At the r²SCAN ΔSCF on r²SCAN+rVV10 geometries level, a surface Zn atom (bonded to 2 S, and to O of the adsorbate; 0.4 Å below the adsorbate-free surface's top heavy atom; one of 2 alike) beside reacted O3 (split into 3 × O (on S and Zn)) on bare zinc-blende ZnS(110) (surface coverage 0.82 nm⁻²) (remark: its lab check passed, but had no case like this; its calibration, in a metal, may not carry over; other products may be lower) shows a core-level Zn 2p3/2 binding energy (from the vacuum level of the adsorbate-free surface, calibrated to one measured line) of 1027.39 eV.